Computed values

Task: estimate the GFN1-xTB (tight binding) result for InGaP2 (space group Pmn21) (-1% uniaxial strain along [100]).
Answer: volume per atom 23.9 Å3/atom

Task: estimate the PBE result for SnGe2SiO8 (space group Pmmm).
Answer: volume per atom 10.0 Å3/atom